## Y2HfN3 (Immm)
r2SCAN, for the best-conducting or the mean polarisation results
lowest plasmon energy for the electric field along the most conductive direction or averaged over directions: 2.09 eV

## ScBeCF (R-3m), temperature: 300
r2SCAN+rVV10 results
lattice thermal conductivity κ_L in the c direction at room temperature from the phonon BTE with the r2SCAN functional: 4.15 W/(m·K)

## Cu3ScGa2O6 (C2/m)
HSE06 hybrid DFT results
highest zone-centre vibrational wavenumber from HSE06, excluding the LO shift: 717 1/cm
HSE06 integrated intensity of the strongest infrared band: 2379 km/mol per formula unit
total IR intensity per unit volume (HSE06): 51.57 km/mol per Å³
fraction of the total IR intensity in the strongest line (HSE06): 33 %
frequency ω of the mode with the highest IR intensity at the HSE06 level: 363 1/cm

## chalcopyrite BeCN2
r2SCAN meta-GGA results
TD-DFT reflectivity R at λ = 58.4 nm: 32.9 %
TD-DFT reflectivity R at λ = 30.4 nm: 3.34 %
TD-DFT optical penetration depth δ_p at λ = 58.4 nm: 4.7 nm
TD-DFT optical penetration depth δ_p at λ = 30.4 nm: 21.1 nm

## body-centered tetragonal NbO2 (I41/a)
r2SCAN meta-GGA results
phonon mean free path at which the normalized cumulative κ_L reaches 0.5 (BTE with r2SCAN, T = 300 K): 25.8 nm
Γ_4ph/Γ_total of heat-carrying phonons at room temperature (r2SCAN, BTE): 4.0 %

## AsTe3 (R-3m)
r2SCAN+rVV10 results
second-highest principal plasma energy divided by the highest: 0.93
total solar absorptance of a smooth, flat surface: 4 %
daylight transmittance at a film thickness of 10 nm: 25 %
negative of the ratio of the real to the imaginary part of the permittivity at 633 nm: 7.91
optical reflectance for 633 nm light: 96 %
polarization-dependent reflectance difference (633 nm): 1 points

## Co3(C2O4)(SeO3)2 (C2/m)
r2SCAN+U results
V/N: 12 A^3/atom

## Nd3Ni2Ta3O14 (C2)
r2SCAN+U results
modulus of rigidity: 94 GPa
Young's modulus E: 239 GPa

## Sc2GeSe4 (R-3m)
r2SCAN meta-GGA results
D_calc: 4.64 g/cc
energy relative to competing phases: 99 meV atom⁻¹
cohesive energy per atom: 4.52 eV atom⁻¹

## Li2Cu7NbV2Te12 (Cmm2)
r2SCAN meta-GGA results
E_form: -0.4 eV atom⁻¹

## Pt3IrS8 (P2/m), temperature: 300
Boltzmann equation in r2SCAN results
average lattice thermal conductivity at room temperature from the Boltzmann transport equation with r2SCAN: 32.96 W/(m·K)
lattice thermal conductivity along the least conductive direction at room temperature (r2SCAN): 4.19 W/(m·K)
κ_L,max/κ_L,min (r2SCAN, 300 K): 16.3
average frequency-normalised phonon broadening at room temperature at the r2SCAN level: 0.3 %
fraction of the phonon thermal conductivity carried by interband tunneling at room temperature (r2SCAN BTE): 0.45 %

## Co5Si9P (R3m)
r2SCAN meta-GGA results
modulus of rigidity: 70 GPa
Young's modulus E: 186 GPa